Calculated properties

1. rhombohedral Al₄C₃ (R-3m, no. 166): PBEsol+D3(BJ)+SOC calculated largest Eg near the Fermi energy 1.250 eV, calculated gap between the highest occupied and lowest unoccupied levels 1.250 eV [measured: band gap = 3.0 eV (approximate value)]
2. In4GaAsSb4 (R3m), (11-20) surface, 6.7 Å film: PBEsol CBM depth below vacuum 4.53 eV
3. Ag2HgSiSe2Te2 (C2): r2SCAN calculated largest Eg near the Fermi energy 0.439 eV, calculated gap between the highest occupied and lowest unoccupied levels 0.439 eV
4. Sc₁₂FeAl₃ (P4/mmm, no. 123): r2SCAN cell parameter a 4.435 angstrom, c lattice constant 17.58 angstrom